Simulation summary

r²SCAN predicts that VIn2AsO8 (Amm2, orthorhombic) has a D_calc of 4.992 g/cm3, an average distance from each atom to its closest neighbor of 1.769 Å, an a-axis lattice constant of 6.766 Å, a unit cell dimension b of 5.674 Å, a unit-cell parameter c of 8.379 Å and a V–neighbour distance averaged over the 4 closest atoms of 1.716 Å.

AM05 predicts that Sn2Cr (P6222, hexagonal) (remark: not the ground state) has a calculated band-gap energy of 0.00 eV.

HSE gives AlB2P3 (P3m1, trigonal) (under uniaxial strain of +0.75% in the [0001] direction) an a-axis lattice constant of 3.389 Å, a unit-cell parameter c of 8.658 Å, a D_calc of 2.729 g/cm3, an average distance from each atom to its closest neighbor of 2.030 Å, a shortest Al nearest-neighbour distance of 2.230 Å and a first-shell Al bond distance (max.) of 2.389 Å.

vdW-DF-cx predicts that In2Te (R-3m, rhombohedral) (under 8 GPa pressure) has a near-Fermi-level density of states (DOS, window half-width ≈ 0.2 eV) of 0.331 states/eV per atom.

GGA-PBEsol predicts that RuMgO4 (Pnc2, orthorhombic) (+1.6% (001) biaxial strain) has a lowest zone-center optical phonon frequency (negative if imaginary) of 154.5 cm^-1.

r²SCAN predicts that Co2FeLa (R-3m, rhombohedral) has a formation energy from the elements of 0.03 eV/atom.

GGA-PBEsol predicts that YKPo2 (P63/mmc, hexagonal) has an effective mass of electrons of 0.46 m₀.

LDA predicts that Zn4SnSe5 (Imm2, orthorhombic) (-0.5% (001) biaxial strain) has a calculated band-gap energy of 0.82 eV.